Ni(NO₃)₂ (Pa3̄, #205) was studied in r2SCAN+U, where its shortest N–O bond length equals 1.25 angstrom and its shortest Ni–O bond length equals 2.07 angstrom.
Within r2SCAN+rVV10, Pu₄C₂Br₅ (C2/m, #12) is found to have a net μ_spin (SOC) of 20.39 μB per formula unit.
The 151Eu nuclear gamma resonance (NGR) spectrum of Eu₂Ir₂GeC (Immm, #71) was studied in r2SCAN, where its δ(Eu) relative to EuF₃ equals -8.1 mm/s, its nuclear quadrupole coupling constant of europium equals -13.35 mm/s, its zz component of the Eu electric-field-gradient tensor in its principal axis system equals -10.6 ×10²¹ V/m² and its asymmetry parameter of the electric field gradient at Eu equals 0.60.
Within r2SCAN+rVV10, Ac₄PtSe₃ (Cmmm, #65) is found to have a shortest Pt–Ac bond length of 3.01 angstrom and a shortest Ac–Se bond length of 3.14 angstrom.
Within HSE06, CmIrH₆ (R3̄m, #166) is found to have a calculated smallest direct gap of 3.10 eV and a calculated SOC-corrected band gap of 2.80 eV.
Within r2SCAN+rVV10, C26H20N4O18Tb2 (P-1) is found to have an energy separation between the two highest valence bands of 0.00 eV.
Within r2SCAN+rVV10, Cu(BF₄)₂ (C2/m, #12) is found to have a C11 of 28.5 GPa, a C12 of 11.7 GPa, a C13 of 18.0 GPa, a C22 of 18.1 GPa, a C23 of 19.2 GPa and a C33 of 52.4 GPa.
parapierrotite (TlSb₅S₈) was studied in r2SCAN+rVV10, where its enthalpy of formation equals -0.35 eV per atom.